- aqueous Si-N bond rupture in the Si(OSiH₃)(NH₂)₂-NHSiH₃ cluster model of Si oxynitride with H₃PO₄ as the etching species, associative attack at 1 molar etchant, with 3 more water molecules included explicitly: B3LYP-D4/C-PCM (remark: this method missed its lab check; probably overstates the barrier, as another protonated group would leave first; ωB97M-V's Si-N barriers are far below those from measured etch rates) Gibbs energy rise at 25 °C (between the two points that set ωB97M-V's barrier) 55.6 kJ/mol
- aqueous Si–O scission in a Si(OSiH₃)₂(OH)-OSiH₃ cluster used to model SiO₂ (H2O as the attacking species, F⁻ as the assisting anion), associative attack at 1 molar etchant, with 3 more water molecules included explicitly: B3LYP-D4/C-PCM (remark: this method missed its lab check) Gibbs energy rise at 25 °C (between the two points that set ωB97M-V's barrier) 78.4 kJ/mol
- aqueous cleavage of the Ge-Ge bond of GeH2(GeH3)-GeH3 (a cluster model of germanium) by HF with acetic acid, extra explicit H2O: 3, etchant: 1 mol/L, preassociated, pathway: direct, no adduct: B3LYP-D4/C-PCM (remark: this method missed its lab check; ωB97M-V's barriers for Ge and SiGe are far above those from measured etch rates) Gibbs energy rise at 25 °C (between the two points that set ωB97M-V's barrier) 164.5 kJ/mol
- the aqueous cleavage of the Si-N bond of SiH2(NH2)-NHSiH3 (a cluster model of hydrogen-rich nitride or polysilazane) by H3PO4, 3 further explicit waters, etchant at 1 mol/L, associative path: B3LYP-D4/C-PCM (remark: this method missed its lab check; probably overstates the barrier, as another protonated group would leave first; ωB97M-V's Si-N barriers are far below those from measured etch rates) Gibbs energy rise at 25 °C (between the two points that set ωB97M-V's barrier) 24.3 kJ/mol
- HF₂⁻ attack on the germanium model cluster GeH(GeH₃)(OH)-H in water with cleavage of the Ge–H bond, 3 additional explicit water molecules, 1 M etchant, direct pathway without adduct formation: B3LYP-D4/C-PCM (remark: this method missed its lab check; ωB97M-V's barriers for Ge and SiGe are far above those from measured etch rates) Gibbs energy rise at 25 °C (between the two points that set ωB97M-V's barrier) 123.4 kJ/mol
- Br₂-induced oxidation in water of the In–P linkage in an InCl₂(H₂O)–PH₂ cluster representing InP, stepwise oxidative pathway, 1 M etchant, 3 added explicit waters: B3LYP-D4/C-PCM (remark: this method missed its lab check; rough, as its top isn't a saddle; the metal has fewer neighbors than in many solids, so may react far more easily than its film; the metal may hold too few waters; ωB97M-V's barriers on metals are below measured ones) Gibbs energy rise at 25 °C (between the two points that set ωB97M-V's barrier) 25.5 kJ/mol
- aqueous Si–N hydrolysis assisted by H₃PO₄ at the Si(NH₂)-NH corner site of a Si₄(NH)₆ cage cluster model of silicon nitride with the remaining corners capped by H, associative attack at 1 molar etchant, with 3 more water molecules included explicitly: B3LYP-D4/C-PCM (remark: this method missed its lab check; ωB97M-V's Si-N barriers are far below those from measured etch rates) Gibbs energy rise at 25 °C (between the two points that set ωB97M-V's barrier) 19.2 kJ/mol
- aqueous oxidation of the Si-Si bond of SiF-Si across the dimer of a nine-atom cage cut from Si(100) and capped with H (a cluster model of silicon) by H2O2, stepwise oxidative pathway, 1 M etchant, 3 added explicit waters: B3LYP-D4/C-PCM (remark: this method missed its lab check) Gibbs energy rise at 25 °C (between the two points that set ωB97M-V's barrier) 80.0 kJ/mol